Calculated properties

Crystal	System	Method	Remark	Result
SiH2I2(ads) on clean Co(0001)	coverage 1.19 per nm², intact	vdW-DF2	the same calculation in r2SCAN+rVV10 missed its lab check; at best metastable, as a reacted form is lower in r2SCAN+rVV10	adsorbate binding energy E_b (more negative = stronger binding) -0.52 eV
Si-terminated C49-TiSi2(021) slab (cell edges a < c < b) with adsorbed SiH3I	-	rev-vdW-DF2	this method missed its lab check; some starts fell apart, so it may be short-lived	adsorption energy ΔE_ads (exothermic negative) -0.40 eV; ΔE_f (vs. SiH4(g), HI(g), H2(g)) -1.05 eV
NH3 adsorbed on bare wurtzite ZnO(10-10)	coverage 0.75 per nm², intact	r2SCAN+rVV10	-	adsorbate binding energy E_b (more negative = stronger binding) -1.46 eV
C2H2 adsorbed on Al-terminated γ-TiAl(110)	-	optB88-vdW//rev-vdW-DF2	the same calculation in rev-vdW-DF2 missed its lab check	adsorption energy ΔE_ads (exothermic negative) -2.60 eV; formation energy referenced to gas-phase CH4 and H2 1.83 eV